compound & symmetry & theory & DOS near E$_F$ (about ±0.2 eV) [states/eV per atom] \\
\hline
Ni2 Pt1 Zn3 Zr3 & P$\bar{6}$2m, #189 & LDA & 0.744 \\